According to ωB97M-V//r2SCAN+rVV10, SiF4 adsorbed on the clean β-Ga2O3(010) surface (coverage 0.73 per nm², reacted: split into SiF3 (on Ga and O) and F (on Ga), 1 Si-F bond opened) (remark: not checked against measurements; the surface is metastable, as it has a lower form; other products may be lower) has a reactive adsorption energy from the gas (negative if exothermic) of -2.66 eV. At the RPBE level, an As dangling bond (backed by one Al, one Ga and one In) near the interface of Al2O3 on As-terminated In0.5Ga0.5As(001) (1.0 Å into the In0.5Ga0.5As from interface 2, the lower As-terminated (001) face of In0.5Ga0.5As against Al2O3, total charge 0, reaction: As• + H2S → As-SH + H) (remark: one path at one site in one model; the released atom ends up bonded, not free; an end point may not be fully relaxed; more than one step, with one saddle converged; the path dips below its start; HSE06 and r2SCAN have different tops; not checked against measurements) shows a forward barrier height of 0.63 eV. At the rev-vdW-DF2//r2SCAN+rVV10 level, the reaction HBr(g) → Br(surface) + 1/2 H2(g) on Br-covered InP(110) at a coverage of 4.1 Br atoms/nm², starting from the clean surface (1.47 nm² surface cell) (remark: r2SCAN+rVV10 missed its lab check on metals; a rebuilt layer, which a real surface needn't reach) shows an avg. reaction energy, zero to current coverage of -1.19 eV. At the rev-vdW-DF2 level, the reaction Cu(hfac)(cod)* → Cu(CF3C(O)CC(CF3)O)(cod)* + H* on Al/Cu-terminated η2-CuAl(001) (axes b < c < a) (cod: 1,5-cyclooctadiene, hfac: hexafluoroacetylacetonate) (remark: this method missed its lab check; an adsorbed state has a lower form, perhaps behind a barrier; it probably has a faster way to split) shows an E_a from the adsorbed reactant of 2.42 eV. At the r2SCAN level, an O atom (bonded to 3 In and 1 Zn; 3.88 Å from the defect) at interstitial H (charge +1; as a hydroxyl; nearest metals Zn at 2.4 Å, In at 2.5 Å, In at 2.6 Å, In at 2.7 Å and In at 3.0 Å) in amorphous In-Ga-Zn oxide (In:Ga:Zn = 5:1:6) (remark: not checked against measurements; a learned potential made the glass; the structure isn't a minimum in HSE06; without the cell's charged background, about 0.2 eV higher per unit of positive charge; with the core hole its sign may differ) shows an initial-state contribution to the O 1s binding energy shift from the average over O atoms in the defect-free film of 0.58 eV and an O 1s binding energy shift in the initial-state approximation, relative to the same atom without the defect of 0.12 eV. According to r2SCAN, Sr replacing Hf complexed with F replacing O (Sr_Hf–F_O) in HfZrO4 (HZO) in Pc (ferroelectric orthorhombic phase with alternating (001) planes of Hf and Zr, q = -1, at the O site neighboring 2 Hf at 2.04–2.13 Å and 1 Zr at 2.17 Å) has a Bader charge of one O atom 2.9 Å from the defect center of -1.32 e, a Bader charge of one O atom 3.0 Å from the defect center of -1.33 e, a Bader charge of one O atom 3.1 Å from the defect center of -1.32 e, a Bader charge of one O atom 3.2 Å from the defect center of -1.35 e, a Bader charge of one O atom 3.3 Å from the defect center of -1.34 e and a Bader charge of one O atom 3.4 Å from the defect center of -1.33 e. According to r2SCAN, the nearest metal to an H on metal at an O vacancy holding one H (charge -1; with two electrons trapped on metals) in amorphous In-Zn oxide (In:Zn = 1:3) (remark: such values missed their lab check; a learned potential made the glass; most sites may ionize in a larger cell; some sites aren't minima in HSE06; some sites include a lasting rearrangement of the glass; most sites are probably less stable than at charge +1) has a mean absolute ⁶⁷Zn quadrupolar coupling constant C_Q over 23 sites where that atom is Zn of 20.7 MHz, a minimum magnitude of the ⁶⁷Zn quadrupolar coupling constant C_Q over 23 sites where that atom is Zn of 11.4 MHz, an upper end of the range of ⁶⁷Zn C_Q magnitudes across 23 sites occupied by zinc of 33.9 MHz and a ⁶⁷Zn C_Q magnitude std. dev. (1σ, 23 Zn sites) of 5.9 MHz. At the RPBE//r2SCAN+rVV10 level, the reaction OH(surface) + 1/2 Cl2(g) → Cl(surface) + 1/2 O2(g) + 1/2 H2(g) on α-quartz SiO2(10-10) with 7.6 vicinal silanols per nm², after replacing 0.8 OH per nm² by Cl (1.31 nm² surface cell) (remark: not checked against measurements) shows an avg. reaction energy, zero to current coverage of 2.00 eV. At the binary-encounter-Bethe (BEB) theory on G0W0 levels//ωB97X-D3(BJ) level, gaseous HfCp2(NH2) (name: amidobis(cyclopentadienyl)hafnium) (remark: not checked against measurements) shows a total electron-impact ionization cross section at 8 eV of 0.963 Å², a total electron-impact ionization cross section at 10 eV of 2.45 Å², a total electron-impact ionization cross section at 12 eV of 4.61 Å², a total electron-impact ionization cross section at 15 eV of 8.57 Å², a total electron-impact ionization cross section at 20 eV of 15.5 Å² and a total electron-impact ionization cross section at 30 eV of 25.2 Å². According to PBEsol on rescaled r2SCAN geometries, cleavage on the (101) plane of TiO2 in P42/mnm (rutile-type structure, cut between atomic planes 0.97 Å apart, with O outermost on both sides) (remark: not checked against measurements) has an unrelaxed work of separation (both surfaces combined) of 3.65 J m-2 and a maximum traction under rigid separation (estimated at the r2SCAN peak-traction opening) of 32.4 GPa. According to r2SCAN molecular dynamics, one impact of a neutral 35 eV Ar atom on half-monolayer O on Mo(110), (2×1) structure with O in threefold-coordinated hollow sites (normal incidence, aimed at a point 0.1 Å from the middle of the widest gap between the top atoms, trajectory passing 1.57 Å from a Mo atom 0.1 Å below the top and 1.60 Å from a Mo atom 0.1 Å below the top, slab at 0 K, depth measured down from the host's highest atom, negative above it) (remark: one trajectory, not a mean) has an instantaneous projectile kinetic energy (t = 36.5 fs) of 7.57 eV, an instantaneous projectile kinetic energy (t = 51.4 fs) of 0.49 eV, an instantaneous projectile kinetic energy (t = 74.4 fs) of 2.84 eV, an instantaneous projectile kinetic energy (t = 104.3 fs) of 4.11 eV, an instantaneous projectile kinetic energy (t = 132.5 fs) of 4.64 eV and an instantaneous projectile kinetic energy (t = 159.8 fs) of 4.71 eV. At the LAK on r2SCAN geometries level, an In atom (bonded to 6 O; 3.71 Å from the defect) at interstitial H (charge +1; as a hydroxyl; nearest metals Zn at 2.4 Å, In at 2.8 Å, In at 2.8 Å, In at 2.9 Å and In at 3.2 Å) in amorphous In-Zn mixed oxide with a molar In-to-Zn ratio of 2:1 (remark: such values missed their lab check, which had only other elements; a learned potential made the glass) shows a ¹¹⁵In quadrupolar coupling constant C_Q of 200 MHz. According to HSE06 ΔSCF on r2SCAN geometries, an O vacancy complexed with N replacing O (V_O–N_O) in zircon (ZrSiO4) (charge -1, atom: O with 1 Si at 1.64 Å and 2 Zr at 2.10 to 2.31 Å, 2.5 Å from the defect) (remark: such values missed their lab check) has an O 1s core-level shift relative to the perfect crystal of -0.63 eV. According to r2SCAN ΔSCF on r2SCAN+rVV10 geometries, an N atom (bonded to C and Ta) of intact adsorbed Ta(NtBu)(NEt2)3 on clean (010)-oriented NiSi surface (Pnma convention, b shorter than a and c) (surface coverage 0.44 nm⁻²) (remark: not checked against measurements; the thin slab distorts; the surface is metastable, as it has a lower form) has an initial-state part of the N 1s shift (relative to N bonded to C and Ta in gaseous Ta(NtBu)(NEt2)3, after adding the adsorbate-free surface's work function) of 1.91 eV. At the optB88-vdW on rev-vdW-DF2 geometries level, an ordered monolayer of the carboxylic acid C19H38O2 (R-COOH → RCOO* + ½ H2, R = octadecyl) on pristine NiAl(110) (remark: this kind of calculation missed its lab check) shows a surface coverage giving the lowest energy per molecule, out of 3.46 and 4.33 of 4.33 molecules/nm². According to ωB97M-V//ωB97X-D3(BJ), the gas-phase oxidative-addition reaction [Ir(acac)(CO)2] + HBr → [IrH(acac)Br(CO)2] (acac: acetylacetonate) (remark: this method missed its lab check on activation energies) has a Δ‡H at 298 K (singlet PES, referenced to separated reactants) of 50.5 kJ/mol. At the BEEF-vdW on rev-vdW-DF2 geometries level, an ordered monolayer of the carboxylic acid C8H8O2 (R-COOH → RCOO* + H*, R = benzyl, H* on a surface anion) on pristine α-Al2O3(0001) (5.11 molecules per square nanometre, with 2 in the computational cell) (remark: not checked against measurements; includes a rearrangement of the surface) shows a grafting energy per molecule from the vapour onto the ungrafted surface (favourable when negative) of -2.13 eV. At the HSE06 ΔSCF on r2SCAN+rVV10 geometries level, an N atom (in H3N2; bonded to H and N, and to Sn of the surface; accepting 2 H bonds from O) of the adsorbed product of the step OH* + N2H4 → NHNH2* + H2O on hydroxylated rutile SnO2(110), with 4.7 terminal OH and 4.7 bridging OH per nm² (coverage 0.78 per nm²) (remark: its lab check passed, but had no case like this; the product may have lower forms) shows a N 1s binding energy (referenced to the vacuum level of the adsorbate-free surface, calibrated to one measured line) of 404.18 eV. According to r2SCAN ΔSCF on r2SCAN+rVV10 geometries, an N atom (bonded to 2 H and C, and to Si of the surface) of intact adsorbed aniline on clean 4H-SiC(11-20) surface (surface coverage 0.93 nm⁻²) (remark: not checked against measurements) has a N 1s core-level shift (CLS) referenced to N bonded to 2 H and C in a free aniline molecule of 0.44 eV, an initial-state part of the N 1s shift (relative to N bonded to 2 H and C in gaseous aniline) of 2.64 eV and a final-state (screening) part of the N 1s shift (relative to N bonded to 2 H and C in gaseous aniline) of -2.20 eV. According to B3LYP-D4/C-PCM, the first transition state in the aqueous cleavage of the Si-O bond of Si(OH)3-OC2H5 (a cluster model of deposited SiO2) by OH⁻ (3 further explicit waters, etchant at 1 mol/L, associative path; at this point: Si-O forms) has a Si–O_LG distance (LG: leaving group) of 1.673 angstrom, an absolute value of the imaginary frequency of 183 cm-1, a length of the forming Si–O bond of 2.373 angstrom and a ∠(forming bond, bond to LG) of 175 °. According to r2SCAN, substitutional Li on the Ru site in amorphous Ru37Ta37N26 (site-averaged) (remark: not checked against measurements; a learned potential made the glass; only 2 sites gave a value) has a site-substitution energy against elemental bulk Li and Ru of 0.54 eV. At the r2SCAN level, an O vacancy with added H and F near the interface of SiO2 on Si0.75Ge0.25(001) strained to Si (depth in Si0.75Ge0.25 = 0.3 Å, relative to interface 1) (remark: one site in one model; not checked against measurements) shows a ΔE of passivation with H2 and F2 molecular references at E_F = E_midgap(Si0.75Ge0.25), negative = exothermic of -4.48 eV and a passivation reaction energy (negative if exothermic) from HF (Fermi level at mid-gap of Si0.75Ge0.25) of -1.66 eV. At the r2SCAN+rVV10 level, the etch step (*Si)2(*SiH)Si• + F2(g) → (*Si)2(*SiH)SiF + F(g) (the dangling bond taking F from F2) on Si(100)-(2×1), with one H on each dimer atom (1.18 nm² cell) (remark: this method missed its lab check on barriers; no saddle was found; semilocal DFT tends to lower or remove radicals' barriers) shows an activation energy barrier with the start of the path taken as zero of 0.00 eV. At the r2SCAN-D4/SMD//B3LYP-D4 level, NH3-assisted hydrolysis of the Si–N bond in the silicon nitride cluster model Si(NH2)F2-N(SiH3)2 in aqueous solution (3 additional explicit water molecules, 1 M etchant, associative mechanism) (remark: this method missed its lab check) shows a free energy of the pre-reaction complex with respect to the isolated reactants at 25 °C of 28.8 kJ/mol, a free energy of the Si–O bond-forming transition state TS1 relative to the isolated reactants at 25 °C of 32.5 kJ/mol, a ΔG of the first intermediate (adduct) vs. separated reactants at 25 °C of 22.6 kJ/mol, a ΔG(separated reactants → adduct Int2) at 25 °C of -25.0 kJ/mol, a G_rel of the 3rd TS (H transfer, T = 25 °C, zero at separated reactants) of -20.0 kJ/mol and a Gibbs free energy of the third intermediate (adduct) relative to the separated reactants at 25 °C of -25.6 kJ/mol. According to HSE06 on r2SCAN geometries, a Zn atom (bonded to 4 O; 3.21 Å from the defect) at an O vacancy holding one H (charge -1; as H on metal; the missing O was bonded to 1 Ga and 3 Zn; nearest metals Zn at 1.8 Å, Zn at 1.9 Å, Zn at 1.9 Å, Ga at 2.3 Å and Zn at 3.2 Å) in amorphous Ga-Zn mixed oxide with a molar Ga-to-Zn ratio of 1:2 (remark: such values missed their lab check; a learned potential made the glass; metals trap two of the electrons, and in HSE06 such forms are almost never as stable as charge +1) has a ⁶⁷Zn NQCC (C_Q) of -31.6 MHz. At the transition-state theory with Eckart tunneling on ωB97M-V//ωB97X-D3(BJ) level, the gas-phase ligand exchange Ir(acac)(cod) + SiH(CH3)3 → IrH(cod) + Si(CH3)3(OC(CH3)(CHC(CH3)(O))) (acac: acetylacetonate, cod: 1,5-cyclooctadiene) (remark: not checked against measurements; one step's saddle wasn't found in DFT) shows a decadic logarithm of the reaction rate constant in cm³ per molecule per second at 100 °C in the high-pressure limit of -28.9, a decadic logarithm of the reaction rate constant in cm³ per molecule per second at 200 °C in the high-pressure limit of -26.2, a decadic logarithm of the reaction rate constant in cm³ per molecule per second at 300 °C in the high-pressure limit of -24.4 and a decadic logarithm of the reaction rate constant in cm³ per molecule per second at 400 °C in the high-pressure limit of -23.1. At the transition-state theory on RPBE with r2SCAN+rVV10's prefactor level, an individual Zn adatom at the Ir(111) B-step with triangular microfacets (remark: the same calculation in r2SCAN+rVV10 missed its lab check on barriers; only a scale, as the barrier is under 3 kT) shows a rate constant k(400 °C) per path for descent of the step by hopping of 2.1e+11 s⁻¹. At the PBE0-D3(BJ)/SMD//B3LYP-D4 level, the aqueous reaction H3PO4 + Sc(OH)2(OScCl2(H2O))(H2O) → ScCl2(OP(O)(OH)2)(H2O) + Sc(OH)3(H2O) (1 M in pure H2O, no dissociation, no explicit solvent waters) (remark: checked against only a few measurements) shows a change in Gibbs energy on reaction at 25 °C of 9.1 kJ/mol. According to r2SCAN+rVV10//rev-vdW-DF2, TiCl4* → TiCl3* + Cl* on Al3Ti(110), Al-terminated, 3.6 CH3CH(CH2)CH3 nm⁻² precoverage (surface cell area 1.4 nm²) (remark: the same calculation in rev-vdW-DF2 missed its lab check on clean surfaces' barriers; the layer rearranges into a higher form than its reference, and a lower one may exist; getting through the layer probably has a higher barrier; it binds differently on the clean surface) has a change in transition-state energy from the clean surface, with both energies relative to the gas of 2.07 eV. At the HSE06 ΔSCF on r2SCAN+rVV10 geometries level, a surface Ga atom (bonded to 4 O; 4.7 Å below the adsorbate-free surface's top heavy atom) beside the adsorbed product of the step O-Sn(OMe)3* + H2O → O-Sn(OH)(OMe)2* + MeOH (earlier: Sn(OMe)4 monomer binds at O-H and loses OMe as MeOH) on amorphous InGaZnO4 bearing 6.9 OH groups per square nanometer (surface coverage 0.86 nm⁻²) (remark: its lab check passed, but had no case like this; one small patch, and a learned potential made the glass; the surface is metastable, as it has a lower form; the product may have lower forms) shows a Ga 2p3/2 binding energy shift relative to the substrate peak of -0.03 eV. At the PBEsol level, diffusion of the pair of substitutional Mn and a vacancy on Al sites in bulk CsCl-type RhAl (remark: not checked against measurements) shows a migration energy of 2.79 eV. According to dielectric-dependent range-separated hybrid r2SCAN, interstitial Pd inside the layer in free-standing monolayer 2H-MoSe2 (remark: the same atoms are lower as another defect; a charge is only barely stable; such values missed their lab check) has an E(+2/+1) - E_VBM of 0.11 eV, an E_CBM - E(+2/+1) of 2.33 eV and a vacuum-aligned ε(+2/+1) of -5.88 eV.